First-principles data

DFT-PBEsol gives ZnCoO2 in Cm, #8 (-1% biaxial strain in the (001) plane) a net magnetic moment μ of 0.75 Bohr magnetons per atom.
WC predicts that a 2D sheet of Ta2BiYO4S4 (remark: doubtful) has an E_vac − E_CBM of 3.26 eV.
DFT-r2SCAN gives Al2Sc5P7 in C2/m, #12 (+2% biaxial strain in the (010) plane) a lattice parameter a of 12.03 Å, a lattice parameter b of 5.229 Å, a c-axis lattice parameter of 8.423 Å, a density of 3.133 g/cm3, an average distance from each atom to its closest neighbor of 2.581 Å and a minimum distance from P to its nearest neighbors of 2.524 Å.
rVV10 predicts that GaTlSSe in P-6m2, #187 (+1% uniaxial strain along [11-20]) has a c-axis lattice parameter of 16.23 Å, a density of 5.863 g/cm3, an average distance from each atom to its closest neighbor of 2.588 Å, a minimum distance from Ga to its nearest neighbors of 2.454 Å, a maximum distance from Ga to its first-shell neighbors of 2.497 Å and an average transverse strain of -0.299 %.